Calculated properties

compound & case & theory & remark & thermodynamically stable charge state over the entire 4H-SiC band gap [e] \\
\hline
O vacancy with added S near the interface of SiO$_2$ on the polar faces of 4H-SiC & 0.9 Å into the a-SiO$_2$ from interface 1, (0001) Si face of 4H-SiC in contact with SiO$_2$ & DFT-r2SCAN & one site in one model; shallow levels aren't counted & 0.00 \\